Simulation summary

When ZnCa4O5 (space group I4, no. 79) is calculated with LDA, the computed band gap is 3.2 eV.

We ran r2SCAN+D3(BJ) on a sheet of CaThBr6 (space group Pmma) (1 layer) (remark: doubtful: a label or description may not fit the structure that was computed) and found that its energy of cleavage is 0.2 J/m^2.

We ran LDA on a neutral Co-on-Ga antisite (Co_Ga) in Heusler GaCo2Hf (32-atom simulation cell) and found that its near-Fermi-level density of states (DOS, window half-width ≈ 0.4 eV) is 0.842 states/eV per atom, its spin polarisation near the Fermi level is 17.94 %, its M_tot per cell is 1.784 Bohr magnetons and its largest atomic spin magnetic moment is 1.101 Bohr magnetons.

When a Li dopant on a Nb site (Li_Nb) in 2H-NbS2 (1/8 substitution) is calculated with GFN1-xTB (tight binding) (remark: doubtful: it relaxed to a cell whose proportions differ from the given one's by over 8%), the near-Fermi-level density of states (DOS, window half-width ≈ 0.4 eV) is 0.870 states/eV per atom.